First-principles data

When SiH(a) → H(a) + Si(a) on the (110) face of molybdenum precovered with silicon at 14.3 atoms/nm² (1.12 nm² cell) is calculated with optB88-vdW//rev-vdW-DF2 (remark: not checked against measurements; the surface itself rearranges; the layer rearranges into a higher form than its reference, and a lower one may exist), the reaction energy E<sub>rxn</sub>, non-interacting separate adsorbates is -0.35 eV.
We ran ωB97M(2)//PBE0-D3(BJ) on the gas-phase reaction Hf(MeCp)2Me(OMe) + HF → Hf(MeCp)MeF(OMe) + MeCpH (remark: not checked against measurements) and found that its reaction enthalpy ΔH<sub>r</sub> at T = 298 K is -28.6 kJ/mol.
We ran scalar-relativistic r2SCAN on the beryllium–fluorine neutral-atom pair in isolation (lowest electronic state found, the interaction energy over the bare nuclei's repulsion) (remark: not checked against measurements) and found that its screening function Φ(R = 0.25 Å) is 0.274, its screening function Φ(R = 0.3 Å) is 0.221, its screening function Φ(R = 0.35 Å) is 0.183, its screening function Φ(R = 0.4 Å) is 0.156, its screening function Φ(R = 0.45 Å) is 0.136 and its screening function Φ(R = 0.5 Å) is 0.117.
We ran DFT-r2SCAN on Pd on Hf's site in monoclinic HfO2 (P21/c) (in its lowest form at each charge) (remark: not checked against measurements) and found that its relaxation volume for q = -1, E<sub>F</sub> at the VBM is 4.3 Å3 and its relaxation volume for q = -1, E<sub>F</sub> at the CBM is 3.4 Å3.
When the Hf–N bond-breaking step in wet etching of surface-oxidized hafnium nitride by aqueous H<sub>2</sub>O<sub>2</sub> (Hf(OH)<sub>3</sub>-NHHf(OH)<sub>3</sub> cluster, no O–O scission) (3 further explicit waters, etchant at 1 mol/L, a path on which the metal first binds the new group) is calculated with r2SCAN-D4/SMD//B3LYP-D4 (remark: this method missed its lab check; the metal has fewer neighbors than in many solids, so may react far more easily than its film; the metal may hold too few waters; ωB97M-V's barriers on metals are below measured ones; forms with a further bridge, which can be much lower, were left out), the largest free energy barrier at 25 °C measured from the reactants or any preceding minimum is 60.9 kJ/mol and the log10 of the Eyring rate constant per bond (s⁻¹) at 25 °C and 1 M etchant is 2.1.
When the manganese–silver neutral-atom pair in isolation (lowest electronic state found, relative to the separate atoms) is calculated with scalar-relativistic MP2 (remark: not checked against measurements), the two-body interaction energy at 1.3 Å separation is 35.88 eV, the two-body interaction energy at 1.4 Å separation is 23.98 eV, the two-body interaction energy at 1.5 Å separation is 15.77 eV, the two-body interaction energy at 1.6 Å separation is 9.951 eV, the two-body interaction energy at 1.8 Å separation is 3.516 eV and the two-body interaction energy at 2 Å separation is 0.627 eV.
When gaseous Zr(MeCp)(OMe)⁻ (doublet, anion of: methoxo(methylcyclopentadienyl)zirconium) is calculated with ωB97X-D3(BJ) (remark: a ground state's spin is unsure), the Hirshfeld charge q(Zr) is -0.07 e, the Hirshfeld partial charge of the methylcyclopentadienyl (MeCp) ligand is -0.53 e, the Hirshfeld partial charge on the methoxido ligand is -0.40 e, the Hirshfeld spin population ρ<sub>spin</sub>(Zr) is 0.86, the Hirshfeld spin population (N<sub>α</sub> − N<sub>β</sub>) of the CpMe moiety is 0.15 and the Hirshfeld ρ<sub>spin</sub>(OCH₃) is -0.02.
We ran HSE06 ΔSCF on r2SCAN+rVV10 geometries on a C atom (in C7H12HfN; bonded to 3 H and N; C-N 1.46 Å) of the adsorbed product of the step O-Hf(C5H5)(NMe2)2* + H2 → O-HfH(C5H5)(NMe2)* + HNMe2 (earlier: HfCp(NMe2)3 binds at O-H and loses NMe2 as HNMe2) on (101) surface of α-cristobalite SiO<sub>2</sub> with a single-silanol density of 4.9 nm⁻² (coverage 0.61 per nm²) (remark: its lab check passed, but had no case like this; the product may have lower forms) and found that its C 1s binding energy (referenced to the vacuum level of the adsorbate-free surface, calibrated to one measured line) is 291.43 eV.
We ran B3LYP-D4/C-PCM on aqueous Si(NHSiH3)(OH)2-NHSiH3 (before any attack on the bond shown by the dash) and found that its Si–N distance to the leaving group is 1.708 Å.
We ran scalar-relativistic PBE0 on the chromium–tellurium neutral-atom pair in isolation (lowest electronic state found, relative to the separate atoms) (remark: not checked against measurements) and found that its two-body interaction energy at 0.3 Å separation is 7959.2 eV, its two-body interaction energy at 0.35 Å separation is 5375.2 eV, its two-body interaction energy at 0.4 Å separation is 3775.6 eV, its two-body interaction energy at 0.45 Å separation is 2736.4 eV, its two-body interaction energy at 0.5 Å separation is 2006.3 eV and its two-body interaction energy at 0.6 Å separation is 1086.1 eV.
When Co at an interstitial site in zinc-blende aluminum arsenide (F-43m) is calculated with r2SCAN with HSE06 band edges (remark: a lower state may be missing; a further charge may be stable), the most positive thermodynamically stable charge state is 1 e and the lowest stable net charge is -1 e.
When the reaction SiH3Me → SiH2Me* + H* (SiH3Me = methylsilane) on clean Si(100)-p(2×2) with buckled dimers (1.18 nm² cell) is calculated with rev-vdW-DF2//r2SCAN+rVV10 (remark: not checked against measurements), the energy of the adsorbed products relative to the separated reactants is -2.13 eV.
When cyclo[C(C(CH<sub>2</sub>)(CH<sub>3</sub>))CH(O)CHC(CH<sub>2</sub>)CHCH]_ad → cyclo[C(C(CH<sub>2</sub>)<sub>2</sub>)CH(O)CHC(CH<sub>2</sub>)CHCH]_ad + H_ad on the (0001) surface of Ru is calculated with rev-vdW-DF2 (remark: not checked against measurements), the reaction energy E<sub>rxn</sub>, non-interacting separate adsorbates is -0.66 eV.
When C on O's site in β-Ga2O3 (C2/m) (in its lowest form at each charge) is calculated with DFT-HSE06 (remark: not checked against measurements), the ΔE^f (q = +4, E<sub>F</sub> = E<sub>v</sub>, hydrostatic, ΔV/V<sub>0</sub> = -1.5%) is 179 meV, the ΔE^f (q = +4, E<sub>F</sub> = E<sub>v</sub>, hydrostatic, ΔV/V<sub>0</sub> = +1.5%) is -192 meV, the E<sub>form</sub>(ε<sub>biax</sub> = -2%) − E<sub>form</sub>(ε<sub>biax</sub> = 0), (001) plane, q = +4, E<sub>F</sub> = E<sub>V</sub> is 267 meV, the E<sub>form</sub>(ε<sub>biax</sub> = +2%) − E<sub>form</sub>(ε<sub>biax</sub> = 0), (001) plane, q = +4, E<sub>F</sub> = E<sub>V</sub> is 41 meV, the ΔE<sub>f</sub> (q = +4, E<sub>F</sub> = E<sub>VBM</sub>) at -1% strain under uniaxial stress along [100] is 46 meV and the ΔE<sub>f</sub> (q = +4, E<sub>F</sub> = E<sub>VBM</sub>) at +1% strain under uniaxial stress along [100] is -48 meV.
We ran HSE06 on r2SCAN geometries on an O atom (bonded to 1 In and 3 Zn; 3.95 Å from the defect) at an O vacancy (charge +2; the missing O was bonded to 1 In and 3 Zn; nearest metals Zn at 2.0 Å, Zn at 2.3 Å, In at 2.4 Å, Zn at 2.6 Å and Zn at 3.3 Å) in amorphous InGaZnO_x (In/Ga/Zn molar ratio 1/1/4) (remark: such values missed their lab check; a learned potential made the glass) and found that its ¹⁷O quadrupolar coupling constant C_Q is -2.50 MHz.
We ran DD-PBE0 on r2SCAN geometries on interstitially incorporated Ru in amorphous Ga<sub>2</sub>O<sub>3</sub> (charge +1, Fermi level at mid-gap, mean over cells' lowest sites) (remark: not checked against measurements; a learned potential made the glass; an electronic state is unsure) and found that its solution energy with a gas-phase Ru atom as reference is -4.48 eV.